Calculated properties

1. GdLa17O24ICl5 in P1: r²SCAN shear modulus μ 21 GPa, Young's modulus (Y) 56 GPa
2. Hf in P6/mmm: r²SCAN shear modulus μ 69 GPa, Young's modulus (Y) 171 GPa; vs measured: Hf (P63/mmc): shear modulus 55.8 GPa (polycrystal average from elastic constants); Hf (hcp, P63/mmc): Young's modulus 138 GPa
3. Zn4CuBa4Cs2Ge4Si25 in P1: r²SCAN shear modulus μ 52 GPa, Young's modulus (Y) 126 GPa
4. ThY7B16 in P6/mmm: r²SCAN shear modulus μ 149 GPa, Young's modulus (Y) 342 GPa
5. CuBaSi in P213: GGA-PBEsol shear modulus μ 25 GPa, Young's modulus (Y) 65 GPa
6. Pd2BaSi2 in P4/mmm: r²SCAN shear modulus μ 48 GPa, Young's modulus (Y) 122 GPa
7. NaNiVO4 in Imma: r²SCAN shear modulus μ 68 GPa, Young's modulus (Y) 176 GPa
8. Ni7Si in P4/mmm: r²SCAN shear modulus μ 106 GPa, Young's modulus (Y) 276 GPa
9. SnGe6Si in I-42m: r²SCAN+rVV10 shear modulus μ 52 GPa, Young's modulus (Y) 125 GPa
10. Fe4Lu3TbSi8 in Pm: r²SCAN shear modulus μ 80 GPa, Young's modulus (Y) 202 GPa
11. V3O in C2/m: r²SCAN shear modulus μ 114 GPa, Young's modulus (Y) 280 GPa
12. FeTb7I12 in R-3: r²SCAN+rVV10 shear modulus μ 14 GPa, Young's modulus (Y) 35 GPa